* a bilayer of GaSe-type GaInS2 (S-Ga-In-S from the bottom) on PtSe2 sliding from AbC AbbA to AbC BccB stacking, sites lettered from the bottom, anions in capitals, strained to a common lattice: r2SCAN+rVV10 (remark: not checked against measurements; the shear stress is rough) peak interlayer shear stress (out of AbC AbbA stacking) 378 MPa
* bilayer of H-WSTe (S-W-Te from the bottom) on H-WSTe (Te-W-S from the bottom) sliding from AbA BaB to AbA CbC stacking, sites lettered from the bottom, anions in capitals: r2SCAN+rVV10 (remark: not checked against measurements) peak interlayer shear stress on sliding from AbA BaB stacking 386 MPa
* parallel bilayer of CdI2-type ZnBr2 on PtSe2 sliding from AbC AbC to AbC BcA stacking, sites lettered from the bottom, anions in capitals, strained to a common lattice: DFT (LDA) (remark: not checked against measurements) peak interlayer shear stress (out of AbC BcA stacking) 329 MPa
* a bilayer of GaSe-type Ga2SSe (S-Ga-Ga-Se from the bottom) on H-MoTe2 sliding from AbA BaaB to AbA CbbC stacking, sites lettered from the bottom, anions in capitals, strained to a common lattice: DFT (LDA) (remark: not checked against measurements) peak interlayer shear stress (out of AbA BaaB stacking) 474 MPa
* bilayer of PtSSe (Se-Pt-S from the bottom) on H-MoTe2 sliding from AbA BaC to AbA CbA stacking, sites lettered from the bottom, anions in capitals, strained to a common lattice: DFT (LDA) (remark: not checked against measurements) peak interlayer shear stress on sliding from AbA BaC stacking 694 MPa
* a bilayer of GaSe-type Ga2SSe (S-Ga-Ga-Se from the bottom) on PtSe2 sliding from AbC AccA to AbC BaaB stacking, sites lettered from the bottom, anions in capitals, strained to a common lattice: r2SCAN+rVV10 (remark: not checked against measurements; the shear stress is rough) peak interlayer shear stress (out of AbC BaaB stacking) 374 MPa